Computed values

Q: What does HSE06 ΔSCF on r2SCAN geometries give for the metal atom (of those within 4 Å) whose 1s level changes most at an O vacancy (charge +2) in non-crystalline In–Ga–Zn oxide with [In]:[Ga]:[Zn] = 3:1:2 (remark: not checked against measurements; a learned potential made the glass; without the cell's charged background, about 0.2 eV higher per unit of positive charge; some sites include a lasting rearrangement of the glass)?
A: The Zn 2p binding energy minus its mean value in the defect-free film (minimum over 9 Zn sites) is 0.40 eV, the Zn 2p chemical shift with respect to the average Zn 2p binding energy in the defect-free film, highest of 9 sites where that atom is zinc is 1.01 eV, the average Zn 2p binding energy shift of the 5 Zn atoms coordinated by 3 O, with respect to the Zn average in the defect-free film is 0.76 eV and the average Zn 2p binding energy shift of the 4 Zn atoms coordinated by 4 O, with respect to the Zn average in the defect-free film is 0.49 eV.

Q: What does rev-vdW-DF2 give for RhH(PF3)4 adsorbed on Al/Rh-terminated RhAl(110) precovered with 1.7 CH3CH(CH2)CH3 per nm² (1.77 nm² cell) (remark: this method missed its lab check on clean surfaces)?
A: The binding energy to the surface (negative if bound) is -0.76 eV and the change in adsorbate binding energy from the clean surface (positive = weakened, negative = strengthened) is -0.19 eV.

Task: estimate the r²SCAN result for an O atom (bonded to 2 In and 1 Ga; to 1 In and 2 Ga without the defect; 2.31 Å from the defect) at interstitial H (charge -1; as a hydroxyl; nearest metals Ga at 2.5 Å, In at 2.6 Å, Ga at 2.6 Å, In at 2.8 Å and Ga at 2.9 Å) in a-In-Ga-O (cation ratio In:Ga = 1:2) (remark: not checked against measurements; a learned potential made the glass; metals trap two of the electrons, and in HSE06 such forms are almost never as stable as charge +1; includes a lasting rearrangement of the glass; without the cell's charged background, about 0.2 eV higher per unit of positive charge; with the core hole its sign may differ).
Answer: O 1s binding energy shift in the initial-state approximation, relative to the O mean in the pristine film -0.35 eV and initial-state ΔBE(O 1s) vs. the same atom without the defect -0.74 eV

Q: What does r2SCAN-D4/SMD//B3LYP-D4 give for the aqueous reaction Si(OCH₂CH₃)₃-OCH₂CH₃ + H₃O⁺ (acid hydrolysis of the Si-O bond) (3 additional explicit H₂O, etchant at 1 mol L⁻¹, alternative pathway (associative) rather than the lowest found) (remark: this method missed its lab check; probably too high, as the hydronium must stay beside the bond)?
A: The ΔG‡(25 °C, largest rise from reactants or any earlier minimum) is 81.1 kJ/mol.

Task: estimate the r2SCAN+rVV10 result for a shorted capacitor of wurtzite Al0.67Sc0.33N (0001) between Ta-ended TaN(111) electrodes (8 cation planes thick, ordered alloy with zigzag chains of the rarer cation, rock-salt TaN strained to fit the film, abrupt single-domain model) (remark: not checked against measurements).
Answer: minimum principal strain of the electrode matched to the film (tensile positive) 4.9 % and electrode ε1 (higher principal value, matched to film, tensile +) 5.4 %

Q: What does r²SCAN give for a B-on-Hf substitution in m-hafnium oxide (relaxed off-site B, interstitial–vacancy-like configuration, defect charge -1)?
A: The minimum boron–oxygen separation within the combined coordination environment of B and its starting site is 1.37 Å, the B–O stretching force constant for the nearest O among the neighbors of B and of its initial site is 25.0 eV/Å², the boron–oxygen separation (2nd closest O atom neighbouring B or its initial position) is 1.38 Å, the B–O bond-stretching force constant k (2nd closest O among the neighbours of B and of its original site) is 22.1 eV/Å², the d(B–O) for the 3rd closest O neighboring B or its starting site is 1.40 Å and the stretching constant k(B–O) for the 3rd nearest O among atoms neighboring B or its starting site is 19.1 eV/Å².

Q: What does r2SCAN+rVV10//rev-vdW-DF2 give for MoO₂I₂ on the (110) surface of molybdenum precovered with 10.7 oxygen atoms per nm² (1.12 nm² surface supercell) (remark: the same calculation in rev-vdW-DF2 missed its lab check on clean surfaces; the layer rearranges into a higher form than its reference, and a lower one may exist; it may split as it lands; the layer has a lower arrangement that the search missed)?
A: The binding energy to the surface (negative if bound) is -3.93 eV and the change in adsorbate binding energy from the clean surface (positive = weakened, negative = strengthened) is 3.08 eV.

Task: estimate the PBEsol on HSE06 geometries result for the mean line of the regular As atoms inside the In0.5Ga0.5As in a stack of In₀.₅Ga₀.₅As grown pseudomorphically on InP(001) (remark: one small model of the interface; the alloy is an ordered stand-in).
Answer: SD of the initial-state As 3d CLS over atomic sites 0.00 eV

Task: estimate the r2SCAN + Landauer transport result for the (110) bcc Mo/(0001) C40 VSi₂ stack (from bottom to top, interface supercell of 10:4 surface cells, strain no more than 0.8%, close-packed rows 4° off those of the crystal before) (remark: this method missed its lab check on sharp joins of pure metals; an idealized interface).
Answer: specific resistance (resistance × area) 2.50 fΩ m², electron reflection coefficient R (mean), bottom Mo side incidence 79.1 %, mean backscattering probability for electrons from the upper VSi₂ 41.6 % and Landauer G/A 0.2417 ×10¹⁵ S/m²

Q: What does r2SCAN-D4//ωB97X-D3(BJ) give for the gas-phase dissociative ionization e⁻ + MoCl → Mo + Cl⁺ + 2 e⁻ (remark: not checked against measurements)?
A: The reaction threshold energy from thermochemistry at 0 K is 16.80 eV.

Task: estimate the transition-state theory on rev-vdW-DF2//r2SCAN+rVV10 result for the reaction Mo(PhEt)2 → C16H19Mo* + H* (by C-H scission; Mo(PhEt)2 = bis(ethylbenzene)molybdenum) at a full inhibitor layer of butanethiol (bound by BuSH → C4H9* + S* + ½ H2; 2.7 per nm²) on clean W(110) (lateral cell area 1.48 nm², under 10 Pa of gas) (remark: not checked against measurements; a structure isn't fully relaxed; an unconfirmed saddle; assumes that the H is carried off; the inhibitors move aside, over an unknown barrier; with estimated vibrations).
Answer: base-10 logarithm of the per-site net rate in s⁻¹ at 150 °C, assuming no competing reactions -6.9, base-10 logarithm of the per-site net rate in s⁻¹ at 250 °C, assuming no competing reactions -6.2 and base-10 logarithm of the per-site net rate in s⁻¹ at 350 °C, assuming no competing reactions -5.6

Task: estimate the B3LYP-D4/C-PCM with 12 explicit outer waters result for [SnCl₄(H₂O)₂] in water (singlet with an octahedral ligand arrangement).
Answer: av. Sn–Cl bond distance 2.439 Å, mean Sn–O(aqua) distance 2.170 Å, hydrogen-bond number NHB (donor: solute, acceptor: outer waters) 4 and number of solute–outer water hydrogen bonds with the solute as acceptor 1

Task: estimate the HSE result for a K-on-Al substitution in cubic aluminum arsenide (μi = μi(pure element) for every species) (remark: not converged with the cell's size; not checked against measurements).
Answer: formation energy (EF = Eg/2) 3.81 eV, most stable charge state with the Fermi level at midgap -1 e, defect formation energy ΔHD,q (q = 0, EF = EV) 4.00 eV, defect formation energy ΔHD,q (q = -1, EF = EV) 4.86 eV and defect formation energy ΔHD,q (q = -2, EF = EV) 6.42 eV

Q: What does r²SCAN give for an O atom (bonded to 1 In, 2 Ga and 1 Zn; 2.80 Å from the defect) at an O vacancy holding two H (charge +2; as one H on metal and a hydroxyl; the missing O was bonded to 1 In, 1 Ga and 2 Zn; nearest metals Ga at 1.9 Å, Zn at 2.1 Å, Zn at 2.5 Å, In at 2.6 Å and Ga at 3.5 Å) in a-InGaZnO₄ (cooling rate 3 K/ps) (remark: not checked against measurements; a learned potential made the glass; includes a lasting rearrangement of the glass; without the cell's charged background, about 0.2 eV higher per unit of positive charge; with the core hole its sign may differ)?
A: The O 1s binding energy shift in the initial-state approximation, relative to the O mean in the pristine film is 0.41 eV and the initial-state ΔBE(O 1s) vs. the same atom without the defect is 0.07 eV.

Q: What does transition-state theory on optB88-vdW//r2SCAN+rVV10 give for (1,3-cyclohexadiene)(p-cymene)ruthenium adsorbed on a full inhibitor layer of (dimethylamino)trimethylsilane (bound by SiMe3(NMe2) + H* → SiC3H9* + C2H7N; 2.8 per nm²) on amorphous SiO₂ with 4.1 OH per 100 Å² of surface (1.45 nm² surface unit cell) (remark: not checked against measurements; one patch of a glass that a learned potential made; the slab has a lower form; with estimated vibrations)?
A: The log10 of the rate coefficient for molecular desorption in s⁻¹ at 150 °C is 8.5, the log10 of the rate coefficient for molecular desorption in s⁻¹ at 250 °C is 10.5 and the log10 of the rate coefficient for molecular desorption in s⁻¹ at 350 °C is 11.8.

Task: estimate the r2SCAN-D4//PBE0-D3(BJ) result for the gas-phase reaction NbF5(NMe3) → NbF5 + NMe3 (remark: not checked against measurements).
Answer: bond dissociation enthalpy at 298 K 119.5 kJ/mol

Task: estimate the r²SCAN result for O interstitial in amorphous In-Ga-Zn-O (In:Ga:Zn = 1:3:6) (averaged over sites) (remark: a learned potential made the glass; not checked against measurements, and a related check on crystals missed).
Answer: (0/2-) CTL above the VBM 0.46 eV

Q: What does r2SCAN+rVV10 give for a 2-atom rhodium cluster adsorbed on the hydrogen-passivated Si₀.₅Ge₀.₅(100)-(2×1) surface (one H on every dimer atom) (putative global minimum, including any reaction with the surface) (remark: an atom lies within the surface; it reacts with the surface, and a lower structure may well be missing)?
A: The shortest Rh-Rh distance in the cluster is 2.86 Å, the nearest-neighbour distance to surface Si is 2.25 Å, the net Bader charge of the cluster is -1.62 e, the cluster-projected net spin moment, Hirshfeld scheme is 0.0 μB and the adhesion energy relative to the free cluster frozen in its supported geometry (positive = bound) is 7.90 eV.

Q: What does r²SCAN give for a freestanding 1.11-nm-thick (0001)-oriented thin film of molybdenum phosphide (space group P-6m2) (thickness 7 atomic layers, two Mo-terminated surfaces, plus an ordered top-side H adlayer, areal density 5.5 at./nm², T = 300 K, I ∥ [11-20], resolved by atomic-sphere weights)?
A: The ballistic conductance projected onto layer 6 from the top (P), normalised to the total is 0.8 % and the ballistic conductance projected onto layer 7 from the top (Mo), normalised to the total is 23.8 %.

Q: What does HSE06 (relaxed in HSE06) + transition-state theory with r2SCAN prefactors give for an O vacancy in amorphous In-Ga oxide (In:Ga = 1:1) (180-atom sample no. 4) (remark: a learned potential made the glass; not checked against measurements; corrected for the glass's own relaxation)?
A: The activation energy for defect diffusion (charge +2, 100–400 °C) is 1.57 eV and the base-10 logarithm of the diffusivity prefactor D0 in cm²/s in the +2 charge state, 100–400 °C is -1.1.

Task: estimate the r2SCAN+rVV10 result for a free-standing (0001) film of 8 cation layers cut from layered hexagonal (P63/mmc) AlN (indexed with a = 3.3 Å, b = 3.3 Å, c = 4.1 Å, no adsorbates) (remark: not checked against measurements; the k-mesh can miss a band edge).
Answer: Eea relative to the bulk conduction-band edge (mean of both sides) 0.97 eV

Task: estimate the ωB97M-V//ωB97X-D3(BJ) result for the gas-phase dissociative ionization e⁻ + Mg(OEt) → Mg⁺ + OEt + 2 e⁻ (remark: not checked against measurements; a structure keeps a stray imaginary mode).
Answer: reaction threshold energy from thermochemistry at 0 K 9.89 eV

Q: What does rev-vdW-DF2 give for the Nb₄F₂₀ crystal (molecular solid crystallizing in C2/m, primitive cell containing 1 formula unit)?
A: The average Nb-F bond distance is 1.935 Å, the shortest intermolecular F···F distance is 2.67 Å and the shortest intermolecular Nb···F distance is 3.45 Å.

Q: What does ωB97M-V with measured sublimation enthalpies and rev-vdW-DF2's formation energy of the solid give for the reaction 1/2 [Cu(iPr-amd)]2(g) + 2 Al(C2H5)3(g) → CuAl(s) + Al(iPr-amd)(C2H5)2(g) + 4 C2H4(g) + 2 H2(g) (iPr-amd: N,N'-diisopropylacetamidinate) (remark: this method missed its lab check)?
A: The ΔH(298 K) of reaction is 0.78 eV.

Q: What does HSE06 on r2SCAN geometries give for a Ga atom (neighbours O at 1.80, 1.85 and 1.87 Å; nearest metal Zn at 2.79 Å; 1.86 Å from the defect) with the most spin in its sphere at an O vacancy (charge +1; the missing O was bonded to 2 In, 1 Ga and 1 Zn; nearest metals Ga at 1.9 Å, In at 2.1 Å, Zn at 2.5 Å, In at 2.7 Å and Ga at 3.0 Å) in amorphous In-Ga-Zn oxide (In:Ga:Zn = 1:1:2) (remark: not checked against measurements; a learned potential made the glass; this method's Ga and In couplings were 30 to 70% too small in two measured radicals; the isotropic part lacks core polarization; this form is never the stable one in HSE06)?
A: The ⁶⁹Ga isotropic hyperfine coupling constant is 1026 MHz, the smallest-magnitude principal component of the ⁶⁹Ga HFC tensor is 976 MHz, the intermediate-magnitude principal value of the ⁶⁹Ga hyperfine tensor is 978 MHz and the largest-magnitude ⁶⁹Ga A-tensor principal component is 1125 MHz.

Q: What does HSE06 ΔSCF on r2SCAN+rVV10 geometries give for an N atom (bonded to 2 C and Si, and to Zr of the surface; one of 2 alike) of intact adsorbed SiMe2(NMe2)2 on bare monoclinic ZrO2(-111) (coverage 0.75 per nm²) (remark: not checked against measurements)?
A: The N 1s XPS chemical shift vs. N bonded to 2 C and one Si in gas-phase BDMADMS is 0.88 eV.

Task: estimate the r2SCAN-D4//ωB97X-D3(BJ) result for the gas-phase dissociation SnMeCl → SnMe + Cl (remark: not checked against measurements).
Answer: dissociation energy at 0 K 4.02 eV

Task: estimate the transition-state theory on optB88-vdW//r2SCAN+rVV10 (no better than guessing on published processes) result for the initial uptake of tetrakis(dimethylamido)hafnium after the inhibitor (dimethylamino)trimethylsilane (100 Pa; a full layer wherever it stays) on bare W(110) versus 4H-SiC(0001), with one H on each top Si atom (precursor partial pressure 10 Pa) (remark: r2SCAN+rVV10 missed its lab check on sticking probabilities; first steps on ideal surfaces, not a film's selectivity; this approach missed its lab check on selectivity; uptake on H-terminated SiC is rough; uptake on W(110) may be too high).
Answer: log10 of the uptake rate on W(110) over that on H-terminated SiC (150 °C) 1.3, log10 of the uptake rate on W(110) over that on H-terminated SiC (250 °C) 0.8 and log10 of the uptake rate on W(110) over that on H-terminated SiC (350 °C) 0.5

Q: What does LAK on r2SCAN geometries give for an In atom (neighbours O at 2.09, 2.10, 2.12, 2.15 and 2.20 Å; nearest metal Zn at 2.87 Å; 2.54 Å from the defect) at interstitial H (charge 0; as H on metal; nearest metals Zn at 2.2 Å, In at 2.5 Å, In at 2.6 Å, In at 2.9 Å and Zn at 3.0 Å) in a-In-Zn-O (cation ratio In:Zn = 1:2) (remark: a learned potential made the glass; the structure isn't a minimum in HSE06; the isotropic part lacks core polarization; this form is never the stable one in HSE06)?
A: The a_iso(¹¹⁵In) is -97.0 MHz, the ¹¹⁵In hyperfine coupling tensor principal component (smallest in magnitude) is -94.0 MHz, the ¹¹⁵In hyperfine coupling tensor principal component (intermediate in magnitude) is -98.0 MHz and the ¹¹⁵In A-tensor principal value (largest by absolute value) is -100 MHz.

Task: estimate the RPBE on r2SCAN geometries result for vacancy-mediated Ge diffusion in tantalum carbide (space group Fm-3m) (replacing carbon, paired with a vacancy on the C sublattice, rich limits from elemental solids or vacancy formation energy falling to zero, secondary compounds ignored) (remark: the same calculation in r2SCAN missed its lab check; diffusion in real samples may be far faster).
Answer: Q with thermal equilibrium vacancies (Ta-rich limit) 3.47 eV and Q with thermal equilibrium vacancies (C-rich limit) 3.88 eV

Task: estimate the optB88-vdW//r2SCAN+rVV10 result for the reaction Ru(chd)(CO)3 → Ru(chd)(CO)2* + CO* (Ru(chd)(CO)3 = tricarbonyl(1,3-cyclohexadiene)ruthenium) at a full inhibitor layer of pyridine (bound by pyridine → pyridine*; 2.5 per nm²) on clean Ru(0001) (1.57 nm² surface unit cell) (remark: not checked against measurements; the inhibitors move aside, over an unknown barrier; the top may be a constrained point on the way into the layer).
Answer: ETS − E(separated reactants) 0.70 eV and ΔE‡ shift of the TS level by the inhibitor (inhibited − uninhibited, best site on each) 3.92 eV

Q: What does r²SCAN give for an In atom (bonded to 5 O; 3.95 Å from the defect) at an O vacancy holding one H (charge -1; as H on metal; the missing O was bonded to 3 Ga; nearest metals Ga at 2.1 Å, Ga at 2.2 Å, Ga at 2.3 Å, Ga at 3.1 Å and Ga at 3.7 Å) in a-In-Ga-O (cation ratio In:Ga = 1:5) (remark: such values missed their lab check, which had only other elements; a learned potential made the glass; metals trap two of the electrons, and in HSE06 such forms are almost never as stable as charge +1; includes a lasting rearrangement of the glass)?
A: The ¹¹⁵In NMR quadrupolar coupling parameter C_Q is -195 MHz and the EFG asymmetry parameter η is 0.47.